First-principles data

Q: What does r2SCAN+rVV10 give for magnesium beryllium tantalum nitride (MgBe₂Ta₂N₄) (R3̄m)?
A: The magnetic moment per atom is 0.00 μ_B/atom.

Task: estimate the DFT (r2SCAN) result for intermetallic La₃Lu (Pm3̄m).
Answer: magnetic moment per atom 0.00 μ_B/atom

Task: estimate the DFT (r2SCAN) result for thallium lutetium fluoride (TlLuF₆) (R3̄).
Answer: magnetic moment per atom 0.00 μ_B/atom

Task: estimate the DFT (r2SCAN) result for SrZnO2 (Cmcm).
Answer: magnetic moment per atom 0.00 μ_B/atom

Q: What does r2SCAN+rVV10 give for ordered K₀.₇₅Na₀.₂₅H (R3̄m)?
A: The magnetic moment per atom is 0.00 μ_B/atom.

Q: What does DFT (r2SCAN) give for NaY(PO₄)F (C2/m)?
A: The magnetic moment per atom is 0.00 μ_B/atom.

Task: estimate the rev-vdW-DF2 result for ScGe₂Cl₆F (P6̄m2).
Answer: magnetic moment per atom 0.00 μ_B/atom

Q: What does r2SCAN+rVV10 give for lutetium copper cadmium selenide (LuCuCd₂Se₄) (Pnma)?
A: The magnetic moment per atom is 0.00 μ_B/atom.

Task: estimate the DFT (r2SCAN) result for LaTaSiO₆ (P312).
Answer: magnetic moment per atom 0.00 μ_B/atom

Task: estimate the DFT (r2SCAN) result for RaPd2Hg2 (I4/mmm).
Answer: magnetic moment per atom 0.00 μ_B/atom

Q: What does DFT (r2SCAN) give for titanium molybdenum phosphide (TiMoP₄) (Cm)?
A: The magnetic moment per atom is 0.00 μ_B/atom.

Task: estimate the DFT (r2SCAN) result for Sr₂YSbO₆ (R3̄).
Answer: magnetic moment per atom 0.00 μ_B/atom

Q: What does DFT (r2SCAN) give for cesium lanthanum tungsten oxide (CsLaW₂O₈) (P4/nnc)?
A: The magnetic moment per atom is 0.00 μ_B/atom.

Task: estimate the DFT (r2SCAN) result for calcium lutetium hafnium oxide (Ca₃Lu₂Hf₃O₁₂) (Ia3̄d).
Answer: magnetic moment per atom 0.00 μ_B/atom

Q: What does r2SCAN+rVV10 give for ordered Na₂.₅Li₀.₅Bi (Pmm2)?
A: The magnetic moment per atom is 0.00 μ_B/atom.

Q: What does DFT (r2SCAN) give for sodium strontium lanthanum bromide (NaSrLaBr₆) (P3̄1c)?
A: The magnetic moment per atom is 0.00 μ_B/atom.

Q: What does r2SCAN+rVV10 give for CsTlF3 (Fm-3m)?
A: The magnetic moment per atom is 0.00 μ_B/atom.

Q: What does DFT (r2SCAN) give for ScPt (Cmcm)?
A: The magnetic moment per atom is 0.00 μ_B/atom.

Task: estimate the r2SCAN+D4 result for YOF (P3̄m1).
Answer: magnetic moment per atom 0.00 μ_B/atom

Q: What does r2SCAN+rVV10 give for NiO2 (R-3m)?
A: The magnetic moment per atom is 0.00 μ_B/atom.

Task: estimate the DFT (r2SCAN) result for Rb₂MoO₃F₂ (Pm).
Answer: magnetic moment per atom 0.00 μ_B/atom

Q: What does DFT (r2SCAN) give for ThCr2Si2-type LaNi₂As₂?
A: The magnetic moment per atom is 0.00 μ_B/atom.

Q: What does DFT (r2SCAN) give for Ba5TlGe2 (I4/mcm)?
A: The magnetic moment per atom is 0.10 μ_B/atom.

Q: What does r2SCAN+rVV10 give for Li₂Si₆O₁₃ (C2)?
A: The magnetic moment per atom is 0.00 μ_B/atom.

Q: What does DFT (r2SCAN) give for ordered Hf₀.₅Ti₀.₅Pd₂Pt (I4/mmm)?
A: The magnetic moment per atom is 0.00 μ_B/atom.

Task: estimate the r2SCAN+rVV10 result for K4P3 (Cmcm).
Answer: magnetic moment per atom 0.00 μ_B/atom

Q: What does r2SCAN+rVV10 give for KInC4 (P6/mmm)?
A: The magnetic moment per atom is 0.00 μ_B/atom.

Q: What does DFT (r2SCAN) give for Sc₂SiH₂ (P3̄m1)?
A: The magnetic moment per atom is 0.00 μ_B/atom.

Task: estimate the r2SCAN+rVV10 result for lithium cadmium tin telluride (Li₂CdSnTe₄) (I4̄).
Answer: magnetic moment per atom 0.00 μ_B/atom

Task: estimate the DFT (PBEsol) result for Hf₃GeO₈ (I4̄2m).
Answer: magnetic moment per atom 0.00 μ_B/atom

Task: estimate the DFT (PBEsol) result for KMo3S3 (P63/m).
Answer: magnetic moment per atom 0.00 μ_B/atom

Q: What does DFT (r2SCAN) give for Li₂BeBrCl₃ (R3̄)?
A: The magnetic moment per atom is 0.00 μ_B/atom.